1. oxygen at the asymmetric (10 $\bar{9}$ $\bar{1}$ 7)/(5 $\bar{1}$1 6 7) grain boundary with 22° misorientation in hexagonal close-packed ruthenium, putative ground state, 3.37 solutes/nm²: r2SCAN meta-GGA (remark: a lower structure may exist) shortest O-Ru contact 1.93 angstrom, average Bader charge of the O solute atoms -0.96 e, mean volume of the Voronoi polyhedra centred on solute oxygen atoms 11.9 Å³